Q: What does Boltzmann equation in PET-MAD, on a structure that the potential relaxed and DFT didn't give for CsZnAlAs2 (space group I-4m2, No. 119) (temperature: 300)?
A: The off-diagonal share of the lattice thermal conductivity at 300 K in an MLIP-based BTE calculation is 4.57 %, the Γ_4ph/Γ_total of heat-carrying modes (300 K, BTE, ML potential) is 21.6 %, the phonon mean free path at 50% cumulative lattice thermal conductivity at 300 K (BTE, machine-learning potential) is 9.4 nm, the phonon thermal conductivity along a at 300 K from the BTE with MLIP force constants is 2.25 W/(m K), the BTE-calculated LTC along the b axis at 300 K using a machine-learning force field (MLFF) is 2.25 W/(m K) and the c-axis lattice thermal conductivity at 300 K from the Boltzmann transport equation with a machine-learned potential is 0.72 W/(m K).

Task: estimate the r²SCAN+rVV10 result for Be2Si2C3 (space group I-4m2).
Answer: formation energy -0.14 eV atom⁻¹

Q: What does DFT-r2SCAN give for Ti3Nb2C3N2 (space group R-3m)?
A: The bulk modulus B_0 is 292 GPa.

Task: estimate the DFT-r2SCAN result for BaCa2Sn3Te3O18 (space group P312, No. 149).
Answer: ρ_calc 5.38 g cm⁻³, ΔE vs. competing phases 0 meV/atom and atomisation energy per atom 4.68 eV atom⁻¹